Simulation summary

When 4H-SiC (space group P6₃mc) in which Pb replaces 2.78% of the Si atoms (1.3×10²¹ cm⁻³) (dopants neutral and periodically arranged, hexagonal-site dopant beside 4 C, cell fixed at undoped r2SCAN, Wyckoff site symmetry 3m) is calculated with r2SCAN meta-GGA (remark: not checked against measurements; another form is close in energy, and other methods may prefer it), the average Pb nearest-neighbor distance is 2.139 Å, the d_min(Pb–NN) is 2.135 Å, the longest first-neighbour distance around the lead atom is 2.150 Å, the Pb offset from the regular lattice position is 0.02 Å, the average nearest-neighbor distance of the replaced atom in the undoped crystal is 1.888 Å and the mean linear eigenstrain of the cell is 0.572 %.